Mg2Zn2STe2Se [#6]
functional: DFT (PBEsol)
bulk modulus: 49 GPa

Y2GeS [#166]
functional: DFT (PBEsol)
average volume per atom: 23 Å³ per atom